Computed values

Tc(0001) [P6₃/mmc]/K₂PtS₂(011) [Immm] contact by r2SCAN+rVV10 with HSE06 band edges (remark: this method failed a lab check: a barrier's change between two metals on one substrate) => Schottky barrier height for electrons 0.421 eV, Schottky barrier height for holes 1.98 eV
Pm-3m YPd3(100) on Pnma BaH2(001), fit 2 by r2SCAN+rVV10 with HSE06 band edges (remark: this method failed a lab check: a barrier's change between two metals on one substrate) => Schottky barrier height for electrons 0.845 eV, Schottky barrier height for holes 3.04 eV
Ag(110) [Fm3̄m]/SrP(101̄0) [P6̄2m] contact by r2SCAN+rVV10 with HSE06 band edges (remark: this method failed a lab check: a barrier's change between two metals on one substrate) => Schottky barrier height for electrons 0.740 eV, Schottky barrier height for holes 0.396 eV
Na(110) [Im3̄m]/MoS₂(0001) [P6₃/mmc] contact by r2SCAN+rVV10 with HSE06 band edges (remark: this method failed a lab check: a barrier's change between two metals on one substrate) => Schottky barrier height for electrons 0.425 eV, Schottky barrier height for holes 1.02 eV
P42/mnm TaO2(100) on C2/c Nb2O5(100) by r2SCAN+rVV10 with HSE06 band edges (remark: this method failed a lab check: a barrier's change between two metals on one substrate) => Schottky barrier height for electrons 0.475 eV, Schottky barrier height for holes 3.63 eV
R32 Ni3S2(10-11) on Fd-3m C(100) by r2SCAN+rVV10 with HSE06 band edges (remark: this method failed a lab check: a barrier's change between two metals on one substrate) => Schottky barrier height for electrons 4.21 eV, Schottky barrier height for holes 1.09 eV
MoP₂(010) [Cmc2₁]/ScTaO₄(010) [P2/c] contact, coincidence cell 2 by r2SCAN+rVV10 with HSE06 band edges (remark: this method failed a lab check: a barrier's change between two metals on one substrate) => Schottky barrier height for electrons 3.09 eV, Schottky barrier height for holes 2.70 eV
Pm-3m TmTl(111) on Fm-3m Rb2Te(111) by r2SCAN+rVV10 with HSE06 band edges (remark: this method failed a lab check: a barrier's change between two metals on one substrate; 4f levels left out) => Schottky barrier height for electrons -0.0780 eV, Schottky barrier height for holes 2.60 eV
MoO₂(100) [P4₂/mnm]/GaSb(110) [F4̄3m] contact by r2SCAN+rVV10 with HSE06 band edges (remark: this method failed a lab check: a barrier's change between two metals on one substrate) => Schottky barrier height for electrons 0.586 eV, Schottky barrier height for holes 0.0287 eV
Fm-3m LaBi(100) on F-43m AlSb(110) by r2SCAN+rVV10 with HSE06 band edges (remark: this method failed a lab check: a barrier's change between two metals on one substrate) => Schottky barrier height for electrons 0.907 eV, Schottky barrier height for holes 0.647 eV
WSe₂ monolayer in contact with Pd(111) by r2SCAN+rVV10 with HSE06 band edges (remark: this method failed a lab check: a barrier's change between two contacts, against spectra) => Schottky barrier height for electrons 1.13 eV, Schottky barrier height for holes 0.622 eV
P63/mmc Zr(0001) on Fm-3m BaF2(111), fit 2 by r2SCAN+rVV10 with HSE06 band edges (remark: this method failed a lab check: a barrier's change between two metals on one substrate) => Schottky barrier height for electrons 1.73 eV, Schottky barrier height for holes 7.11 eV
V(100) [Im3̄m]/LaP(100) [Fm3̄m] contact by r2SCAN+rVV10 with HSE06 band edges (remark: this method failed a lab check: a barrier's change between two metals on one substrate) => Schottky barrier height for electrons -0.583 eV, Schottky barrier height for holes 0.658 eV
W(100) [Im3̄m]/InNbO₄(010) [P2/c] contact by r2SCAN+rVV10 with HSE06 band edges (remark: this method failed a lab check: a barrier's change between two metals on one substrate) => Schottky barrier height for electrons 0.581 eV, Schottky barrier height for holes 4.29 eV
LaSn₃(100) [Pm3̄m]/SrO(100) [Fm3̄m] contact by r2SCAN+rVV10 with HSE06 band edges (remark: this method failed a lab check: a barrier's change between two metals on one substrate) => Schottky barrier height for electrons 0.957 eV, Schottky barrier height for holes 3.82 eV
PtSe₂(0001) [P3̄m1]/Ba₂Bi₂O₅(011) [P2₁/c] contact by r2SCAN+rVV10 with HSE06 band edges (remark: this method failed a lab check: a barrier's change between two metals on one substrate) => Schottky barrier height for electrons 2.22 eV, Schottky barrier height for holes 0.507 eV
Nb(110) [Im3̄m]/CaSnO₃(010) [Pnma] contact, coincidence cell 4 by r2SCAN+rVV10 with HSE06 band edges (remark: this method failed a lab check: a barrier's change between two metals on one substrate) => Schottky barrier height for electrons 0.490 eV, Schottky barrier height for holes 3.72 eV
SnS monolayer in contact with graphite by r2SCAN+rVV10 with HSE06 band edges (remark: this method failed a lab check: a barrier's change between two contacts, against spectra) => Schottky barrier height for electrons 1.79 eV, Schottky barrier height for holes 0.349 eV
P41212 Ti5Si4(001) on P21/c ZrO2(11-1) by r2SCAN+rVV10 with HSE06 band edges (remark: this method failed a lab check: a barrier's change between two metals on one substrate) => Schottky barrier height for electrons 1.06 eV, Schottky barrier height for holes 4.14 eV
Pm-3m LaPd3(100) on R-3m NaTlO2(10-14) by r2SCAN+rVV10 with HSE06 band edges (remark: this method failed a lab check: a barrier's change between two metals on one substrate) => Schottky barrier height for electrons -0.667 eV, Schottky barrier height for holes 2.49 eV
Al(111) bonded to MgO(001) by r2SCAN+rVV10 with HSE06 band edges => Schottky barrier height for electrons 2.64 eV
Ni(111) bonded to SnO₂(101) by r2SCAN+rVV10 with HSE06 band edges => Schottky barrier height for electrons 0.0964 eV
Zn(0001) [P6₃/mmc]/GeS(100) [Pnma] contact by r2SCAN+rVV10 with HSE06 band edges (remark: this method failed a lab check: a barrier's change between two metals on one substrate) => Schottky barrier height for electrons 0.574 eV, Schottky barrier height for holes 1.11 eV
Na(110) [Im3̄m]/Cu₂SiSe₃(010) [Cc] contact by r2SCAN+rVV10 with HSE06 band edges (remark: this method failed a lab check: a barrier's change between two metals on one substrate) => Schottky barrier height for electrons 0.155 eV, Schottky barrier height for holes 1.26 eV
NbAs(001) [I4₁md]/FeSi₂(201) [Cmce] contact by r2SCAN+rVV10 with HSE06 band edges (remark: this method failed a lab check: a barrier's change between two metals on one substrate) => Schottky barrier height for electrons 1.25 eV, Schottky barrier height for holes 0.371 eV
VSi2 on GaSb(110) by r2SCAN with HSE06 band edges (remark: this method failed a lab check: a barrier's change between two contacts on one III–V crystal; this method failed a lab check: a barrier's change between two nitrides or other such compounds on Si or Ge) => Schottky barrier height for electrons 0.151 eV, Schottky barrier height for holes 0.387 eV
Pt(111) [Fm3̄m]/CaUO₄(011̄2) [R3̄m] contact by r2SCAN+rVV10 with HSE06 band edges (remark: this method failed a lab check: a barrier's change between two metals on one substrate) => Schottky barrier height for electrons 0.652 eV, Schottky barrier height for holes 2.93 eV
RuAl(110) bonded to polar orthorhombic hafnia-type ZrO₂(210) by r2SCAN+rVV10 with HSE06 band edges => Schottky barrier height for electrons 2.06 eV
TiAl(101) [P4/mmm]/Ba₅Nb₄O₁₅(0001) [P3̄m1] contact by r2SCAN+rVV10 with HSE06 band edges (remark: this method failed a lab check: a barrier's change between two metals on one substrate) => Schottky barrier height for electrons 0.475 eV, Schottky barrier height for holes 3.63 eV
TiRe(111) [Pm3̄m]/BaMg₂As₂(0001) [P3̄m1] contact by r2SCAN+rVV10 with HSE06 band edges (remark: this method failed a lab check: a barrier's change between two metals on one substrate) => Schottky barrier height for electrons 0.274 eV, Schottky barrier height for holes 1.30 eV
Rh(100) [Fm3̄m]/CaZrO₃(100) [Pnma] contact by r2SCAN+rVV10 with HSE06 band edges (remark: this method failed a lab check: a barrier's change between two metals on one substrate) => Schottky barrier height for electrons 2.22 eV, Schottky barrier height for holes 3.41 eV
NbN(100) [Fm3̄m]/CaS(100) [Fm3̄m] contact by r2SCAN+rVV10 with HSE06 band edges (remark: this method failed a lab check: a barrier's change between two metals on one substrate) => Schottky barrier height for electrons 0.535 eV, Schottky barrier height for holes 2.86 eV